{"formula": "CrTa2F12", "sg": "P-1, #2", "xc": "r2SCAN+U+rVV10", "bulk modulus [GPa]": 22}
{"formula": "MnNi2ZnN", "sg": "P4/mmm, #123", "xc": "DFT-r2SCAN", "interband ε2 (3 eV)": 13, "interband ε2 (5 eV)": 7.7}
{"formula": "CuInGa4Te8", "sg": "P-42m", "xc": "r2SCAN+rVV10", "mean Bader charge (Cu) [e]": 0.20, "mean Bader charge (In) [e]": 0.78, "mean Bader charge (Ga) [e]": 0.67, "mean Bader charge (Te) [e]": -0.46}
{"formula": "Nb6Cr5Mn", "sg": "Immm", "xc": "DFT-r2SCAN", "calculated band gap [eV]": 0.0}
{"formula": "Li2Fe2Mo3O12", "sg": "Pbcn", "xc": "r2SCAN+U shifted to the HSE06 gap", "refractive index at long wavelengths": 1.96, "electronic permittivity": 3.83, "refractive index at 589 nm": 2.04, "birefringence at long wavelengths": 0.033, "birefringence at 589 nm": 0.050, "onset of direct absorption at 1 per μm [eV]": 2.72}
{"formula": "Y2GeS", "sg": "R-3m", "xc": "DFT-r2SCAN", "nearest neighbours (Y–Ge) [Å]": 2.85, "nearest neighbours (Y–S) [Å]": 2.88}
{"formula": "ZnNiO2", "sg": "R-3m", "xc": "GW (G0W0 from r2SCAN)", "calculated least direct gap [eV]": 2.95, "calculated band gap with spin-orbit coupling [eV]": 2.95, "quasiparticle weight at valence top": 0.73, "quasiparticle weight at conduction bottom": 0.81}
{"formula": "Mn2GaN", "sg": "C2/m, #12", "xc": "DFT-r2SCAN", "resistivity times mean free path along worst axis [×10⁻¹⁶ Ω m²]": 21.8}
{"formula": "Na3La3PaS8", "sg": "R-3m, #166", "xc": "r2SCAN+rVV10", "mean electron mass [m_e]": 1.20}
{"formula": "C8H9IO2", "sg": "Cmc2_1, #36", "xc": "r2SCAN+rVV10 shifted to the HSE06 gap", "refractive index at long wavelengths": 1.78, "electronic permittivity": 3.16, "refractive index at 589 nm": 1.82, "birefringence at long wavelengths": 0.090, "birefringence at 589 nm": 0.102, "Abbe number": 24}
{"formula": "La6Au3N", "sg": "P2_1/c, #14", "xc": "DFT-r2SCAN", "mean Bader charge (La) [e]": 1.20, "mean Bader charge (Au) [e]": -1.79, "mean Bader charge (N) [e]": -1.86}
{"formula": "SrCa7Mn7TiO23", "sg": "P1", "xc": "r2SCAN+U", "states at the Fermi level per eV per atom of its element (Sr 4d)": 0.005, "states at the Fermi level per eV per atom of its element (Ca 3d)": 0.004, "states at the Fermi level per eV per atom of its element (Mn 3d)": 0.25, "states at the Fermi level per eV per atom of its element (Ti 3d)": 0.015, "states at the Fermi level per eV per atom of its element (O 2p)": 0.046}
{"formula": "Rb2CuRhBr6", "sg": "P-3m1, #164", "xc": "r2SCAN+rVV10", "nearest neighbours (Rh–Br) [Å]": 2.51, "nearest neighbours (Cu–Br) [Å]": 2.63, "nearest neighbours (Rb–Br) [Å]": 3.63}
{"formula": "SrFeBP2O8(OH)2", "sg": "C2/c, #15", "xc": "r2SCAN+U", "bulk modulus [GPa]": 86}
{"formula": "CeCoAl", "sg": "C2/m", "xc": "DFT-r2SCAN", "states at the Fermi level [per eV per atom]": 0.71}
{"formula": "La6Si2PBr3", "sg": "C2/m, #12", "xc": "r2SCAN+rVV10", "plasma frequency [eV]": 3.31, "rms Fermi velocity [×10⁵ m/s]": 5.21, "resistivity times mean free path [×10⁻¹⁶ Ω m²]": 24.4, "lowest plasma frequency [eV]": 2.39, "highest plasma frequency [eV]": 3.70, "resistivity times mean free path along best axis [×10⁻¹⁶ Ω m²]": 20.0}